Calculated properties

r²SCAN gives the recoil ejection of HfF5 from the surface of rearranged form of fluorinated monoclinic HfO2(-111), with F, then modified (O replaced by 2 F: 1.5 per nm²) (kick along the outward normal to the group HfF5 as a whole with ligands that it shared with its neighbours, which has 2 Hf-O, 1 Hf-F and 5 F-Hf bonds to the surface and whose Hf lies 3.77 Å below the highest atom, 1.31 nm² cell at 0 K) an average Hf-O bond length to the surface before the kick of 2.20 Å, a Hf–F bond length to the surface before the recoil of 2.52 Å, an average F-Hf bond length to the surface before the kick of 2.20 Å, a ⟨d(Hf-F)⟩ within the group before the kick of 2.08 Å, an initial net Bader charge of the group of -0.77 e and a Bader effective charge of the struck hafnium atom before momentum transfer of 2.77 e.